Q: What does r2SCAN give for delafossite CuAlO2 [R-3m]?
A: The volumetric lattice heat capacity CV/V at 298 K from r2SCAN harmonic phonons is 2.93 MJ/(m³·K).

Task: estimate the derived from harmonic phonons (r²SCAN, with PBEsol's Born charges) result for CuNbO3F [P-1].
Answer: volumetric lattice heat capacity CV/V at 298 K from r2SCAN harmonic phonons 2.56 MJ/(m³·K)

Task: estimate the r2SCAN result for Na3O6SbZn2 [C2/m].
Answer: volumetric lattice heat capacity CV/V at 298 K from r2SCAN harmonic phonons 3.03 MJ/(m³·K)

Q: What does r2SCAN give for Li5O(OH)3 [Ama2]?
A: The volumetric lattice heat capacity CV/V at 298 K from r2SCAN harmonic phonons is 3.27 MJ/(m³·K).

Task: estimate the r2SCAN result for niobium monoxide [Pm-3m].
Answer: volumetric lattice heat capacity CV/V at 298 K from r2SCAN harmonic phonons 2.65 MJ/(m³·K)